Simulation summary

- shorted metal-ferroelectric-metal structure of Pca2_1 Hf₀.₅Zr₀.₅O₂(001) with W(110) as top and bottom electrodes, 8-cation-plane ordered-alloy film, bcc W electrodes strained to the film's in-plane lattice, abrupt monodomain model, P referenced to cubic fluorite, top electrode's interfacial plane replaced by Ta, polarization directed away from the top interface: PBEsol on r2SCAN+rVV10 geometries (remark: not checked against measurements) shift of the top interface's electron barrier from the unmodified interface's -0.16 eV
- shorted metal-ferroelectric-metal structure of Pca2_1 Hf₀.₅Zr₀.₅O₂(111) with Ru(0001) as top and bottom electrodes, 6 cation layers thick, ordered cation sublattice, hcp Ru matched to the film's in-plane cell, single-domain model with abrupt interfaces, polarization taken relative to cubic fluorite, W-substituted first electrode plane at the top interface, polarization pointing away from that interface: PBEsol on r2SCAN+rVV10 geometries (remark: not checked against measurements) shift of the top interface's electron barrier from the unmodified interface's -0.24 eV
- Mo(110)/wz-Al₀.₆₇Sc₀.₃₃N(0001)/Mo(110) heterostructure under short-circuit conditions, 8 cation planes thick, ordered alloy with zigzag chains of the rarer cation, bcc Mo strained to fit the film, abrupt single-domain model, with W in place of the metal of the electrode's first plane at its top interface, polarized toward the top interface: PBEsol on r2SCAN+rVV10 geometries (remark: not checked against measurements) shift of the top interface's electron barrier from the unmodified interface's 0.06 eV
- shorted metal-ferroelectric-metal structure of Pca2_1 Hf₀.₅Zr₀.₅O₂(001) with Ti-terminated TiN(111) as top and bottom electrodes, 8 cation planes (ordered alloy), rock-salt TiN under strain to fit the film, abrupt single-domain interfaces, polarization taken relative to cubic fluorite, Nb for the metal of the electrode's first plane at the top interface, polarized away from the top interface: TASK on r2SCAN+rVV10 geometries (remark: not checked against measurements; the film became distorted at an interface; the reference film became distorted at an interface) shift of the top interface's electron barrier from the unmodified interface's 0.09 eV
- a shorted capacitor of wurtzite Al0.67Sc0.33N (0001) between Pt(111) electrodes, 8 cation planes thick, ordered alloy with zigzag chains of the rarer cation, fcc Pt strained to fit the film, abrupt single-domain model, with W in place of the metal of the electrode's first plane at its top interface, polarized toward the top interface: PBEsol on r2SCAN+rVV10 geometries (remark: not checked against measurements; an electrode reconstructed) shift of the top interface's electron barrier from the unmodified interface's -0.63 eV